PET-OMAD-S (machine-learned potential) gives Mo2C (No. 162) a min. optical phonon freq. at Γ (imag. as negative) of 144.3 1/cm.

r2SCAN predicts that Ga4NAs2Sb (No. 121) (under an applied pressure of 1.5 GPa) has a min. optical phonon freq. at Γ (imag. as negative) of 84.30 1/cm.

PBEsol predicts that Li3PSSe3 (No. 8) has a min. optical phonon freq. at Γ (imag. as negative) of 51.61 1/cm, an orientationally averaged electronic relative permittivity ε_r,∞ of 5.181 and a n_avg (long-wavelength limit, mean over directions) of 2.276.

r2SCAN predicts that CrVO4-type InPO4 (No. 63) has a min. optical phonon freq. at Γ (imag. as negative) of 90.89 1/cm, a mean κ_lat (T = 300 K) of 10.15 W m-1 K-1 and a mean κ_lat of the monoisotopic crystal at T = 300 K of 10.16 W m-1 K-1.

PET-OMAD-S (machine-learned potential) predicts that ZrAgSi (P-6m2) has a min. optical phonon freq. at Γ (imag. as negative) of 108.4 1/cm.

SevenNet-l3i5 (machine-learned potential) gives BaPtTe6 (No. 2) a min. optical phonon freq. at Γ (imag. as negative) of 17.58 1/cm.

HSE06+D3(BJ) predicts that BiN2F5 (Immm) has a min. optical phonon freq. at Γ (imag. as negative) of 37.19 1/cm.

r2SCAN gives Mg8Cu2AlZn (P422) (+1% uniaxial strain along [001], other dimensions held) a min. optical phonon freq. at Γ (imag. as negative) of 102.6 1/cm.

rev-vdW-DF2 predicts that TiNH (No. 216) has a min. optical phonon freq. at Γ (imag. as negative) of -250.6 1/cm.

MACE-MPA-0 (machine-learned potential) predicts that Ga6P3SbAs2 (No. 8) has a min. optical phonon freq. at Γ (imag. as negative) of 54.59 1/cm.

PET-MAD-S 1.6 (machine-learned potential) gives Cs2GeP2 (Ibam) (-3.6% biaxial strain in the (100) plane, other dimensions held) a min. optical phonon freq. at Γ (imag. as negative) of 48.44 1/cm.

MACE-MPA-0 (machine-learned potential) gives α-GeTe (No. 160) (+1% [1-100] uniaxial strain) a min. optical phonon freq. at Γ (imag. as negative) of 101.6 1/cm.

r2SCAN predicts that Ti2NbSi2 (P4/mbm) has a min. optical phonon freq. at Γ (imag. as negative) of 121.9 1/cm.

PBEsol predicts that FeAsTe (P21/c) has a min. optical phonon freq. at Γ (imag. as negative) of 98.88 1/cm.

PET-OMat-S (machine-learned potential) gives Ni2CuGa (P4/mmm) a min. optical phonon freq. at Γ (imag. as negative) of 149.9 1/cm.

r2SCAN+rVV10 predicts that PbH4 (No. 15) (under an applied pressure of 8 GPa) has a min. optical phonon freq. at Γ (imag. as negative) of 42.12 1/cm.